Calculated properties

Calculations on Sc2Mg2N2SO (I4/mmm) with OFR2 (remark: doubtful: the cell and its end members may not have kept one structure) yield a formation energy referenced to the P4/mmm phases of MgScNO and MgScNS of 49.14 meV/atom.